## YAsO3 in R3m
r2SCAN shifted to the HSE06 gap results
n(0): 1.81
ε_∞: 3.26
n at 589 nm: 1.84
static electronic birefringence: 0.061
birefringence at 589 nm: 0.068
V-number: 36

## MnCrF₅ in C2/c
r2SCAN+U results
modulus of the chromium nuclear quadrupole coupling e²Qq/h: 15.0 MHz
frequency of the uppermost Cr NQR line: 8.10 MHz

## Sr₃AlSb₃ in Pnma
r2SCAN+rVV10 results
electron effective mass along b: 0.15 m_e
electron effective mass along a: 0.82 m_e
conduction-band effective mass along c: 2.0 m_e

## La₂CuGa₄Al₃ in P4̄m2
r²SCAN results
La 5d partial density of states at the Fermi level per eV per La atom: 0.31
La 4f partial density of states at the Fermi level per eV per La atom: 0.097
Cu 3d partial density of states at the Fermi level per eV per Cu atom: 0.062
Ga 4s partial density of states at the Fermi level per eV per Ga atom: 0.039
Ga 4p partial density of states at the Fermi level per eV per Ga atom: 0.18
Al 3p partial density of states at the Fermi level per eV per Al atom: 0.12

## Sc3Rh2Au in P4/mmm
r²SCAN results
absorptive part of the interband relative permittivity at 0.5 eV: 70
absorptive part of the interband relative permittivity at 0.75 eV: 32
absorptive part of the interband relative permittivity at 1 eV: 22
absorptive part of the interband relative permittivity at 1.25 eV: 21
absorptive part of the interband relative permittivity at 1.5 eV: 13
absorptive part of the interband relative permittivity at 2 eV: 7.5

## LiTaMo₂O₆ in R3
r2SCAN+U results
cell volume per atom: 11.9 Å^3/atom

## Ca₂PdGa in R3m
r2SCAN+rVV10 results
CIELAB lightness L*: 81
colour parameter a*: 6
CIE 1976 b* coordinate: 7
colour coordinate C* (CIELAB): 9

## C₁₆H₁₅NO₅ in P2₁
r2SCAN+rVV10 shifted to the HSE06 gap results
direct-transition absorption onset at α = 1 × 10⁴ cm⁻¹: 4.22 eV
theoretical optical absorption onset relative to E_g: 0.03 eV
direct-transition absorption onset at α = 10 × 10⁴ cm⁻¹: 4.26 eV
absorption coefficient at 589 nm from direct transitions: 0.00 per μm
ideal PCE at 0.5 μm absorber thickness (direct transitions only): 0.0 %

## Bi₂V₃(PO₄)₆ in P1
r2SCAN+U results
electron effective mass m_n* (density of states): 9.3 m_e
conduction band effective density of states N_c at room temperature: 7.1e+20 per cm³
energy separation to the next conduction band of the same spin: 0.02 eV
energy separation to the opposite-spin conduction band minimum: 0.88 eV
m_dh*: 13 m_e
effective density of states for holes at room temperature: 1.2e+21 per cm³

## K₂CeCdS₄ in P2/m
r2SCAN+rVV10 results
hole effective mass along the b axis: 0.65 m_e
hole effective mass at 6° from the normal to the bc plane: 2.5 m_e
hole eff. mass (6° from c): 7.7 m_e

## Li₃BaSr₂BiSb₂ in Amm2
r2SCAN+rVV10 results
electron effective mass m_n* (density of states): 0.51 m_e
conduction band effective density of states N_c at room temperature: 9.1e+18 per cm³
CB1–CB2 separation: 0.51 eV
m_h*: 0.37 m_e
m_dh*: 0.44 m_e
effective density of states for holes at room temperature: 7.2e+18 per cm³

## LiPa₂TaO₈ in Cmmm
r²SCAN results
ΔH_f: -3.38 eV atom⁻¹